DFT results

RPBE on r2SCAN geometries run on Pd2Si (dipalladium silicide) (P-62m), migration of the Pd vacancy, self-diffusion (remark: not checked against measurements; activation energies built on it missed their lab check) finished: 3D migration barrier = 0.80 eV
RPBE on r2SCAN geometries run on NbN (niobium(III) nitride) (P-6m2), Li hopping between interstitial positions (remark: not checked against measurements) finished: 3D migration barrier = 4.72 eV, solution energy at the highest saddle point, relative to bulk Li = 7.42 eV
PBEsol on r2SCAN geometries run on Ti5Si3 (pentatitanium trisilicide) (P63/mcm), Fe hopping between interstitial positions (remark: not checked against measurements) finished: migration barrier E_m (∥ [001]) = 0.34 eV, 3D migration barrier = 2.14 eV, solution energy at the highest saddle point, relative to bulk Fe = 1.15 eV
RPBE on r2SCAN geometries run on RhAl (Pm-3m), Sc migration by the vacancy mechanism, on Al's site, paired with a vacancy of Al (remark: not checked against measurements; activation energies built on it missed their lab check) finished: 3D migration barrier = 2.04 eV, energy of the highest solute–vacancy exchange transition state above the lowest-energy solute–vacancy pair = 2.04 eV
RPBE on r2SCAN geometries run on AuAl2 (gold dialuminide) (Fm-3m), vacancy-mediated Rh diffusion, Al-site substitutional–vacancy pair, vacancy also on the Al site (remark: not checked against measurements; activation energies built on it missed their lab check) finished: 3D migration barrier = 1.88 eV, energy of the highest solute–vacancy exchange transition state above the lowest-energy solute–vacancy pair = 1.88 eV
PBEsol on r2SCAN geometries run on TaN (tantalum(III) nitride) (P-6m2), vacancy-mediated In diffusion, N-site substitutional–vacancy pair, vacancy also on the N site (remark: not checked against measurements; a structure wasn't relaxed in its final electronic state; activation energies built on it missed their lab check) finished: migration energy in the (001) plane = 3.86 eV, upper bound on the migration barrier for three-dimensional diffusion = 4.77 eV, energy of the highest solute–vacancy exchange transition state above the lowest-energy solute–vacancy pair = 2.45 eV
DFT-r2SCAN run on Mo2C (molybdenum hemicarbide) (Pbcn), vacancy-mediated Ir diffusion, on the Mo site, paired with a V_Mo, axes a < c < b (remark: not checked against measurements; activation energies built on it missed their lab check) finished: migration barrier E_m (∥ [001]) = 2.68 eV, upper bound on the migration barrier within the (010) plane = 2.84 eV, upper bound on the migration barrier for three-dimensional diffusion = 2.89 eV, energy of the highest solute–vacancy exchange transition state above the lowest-energy solute–vacancy pair = 2.36 eV
optB86b-vdW on r2SCAN geometries run on Ta4N3 (I4/mmm), Al migration by the interstitial mechanism, vacancy-ordered rock-salt structure (remark: not checked against measurements) finished: migration energy in the (001) plane = 3.12 eV, upper bound on the migration barrier for three-dimensional diffusion = 4.31 eV, solution energy at the highest saddle point, relative to bulk Al = 8.71 eV
RPBE on r2SCAN geometries run on HfC (hafnium(IV) carbide) (Fm-3m), vacancy-mediated Fe diffusion, Hf-site substitutional–vacancy pair, vacancy also on the Hf site (remark: not checked against measurements; a lower path may be missing; activation energies built on it missed their lab check) finished: 3D migration barrier = 3.99 eV, energy of the highest solute–vacancy exchange transition state above the lowest-energy solute–vacancy pair = 3.99 eV
optB86b-vdW on r2SCAN geometries run on NbSi2 (P6222), Re migration by the interstitial mechanism (remark: not checked against measurements) finished: 3D migration barrier = 1.41 eV, solution energy at the highest saddle point, relative to bulk Re = 5.22 eV